r2SCAN+rVV10 predicts that adsorbed NH2 on a bare α-MoO3 (010) surface (molecularly adsorbed at 0.77 per nm²) has a net Bader charge on the adsorbate of 0.37 e, a vacuum level shift on adsorption of -0.67 eV and a magnitude of the adsorbate's Hirshfeld spin moment of 0.00 μB.
DD-PBE0 gives self-trapped holes (a peroxide at charge +2) in amorphous In-Ga-Zn oxide (In:Ga:Zn = 4:1:1) (on atoms within a few Å of an O site at the top of the valence band, originally bonded to In at 2.05 Å, In at 2.11 Å, In at 2.15 Å, Fermi level at the conduction band minimum, against the perfect film) (remark: a learned potential made the glass; not checked against measurements, and a related check on crystals missed; one site in one model) a formation energy (charge +2) of 3.31 eV.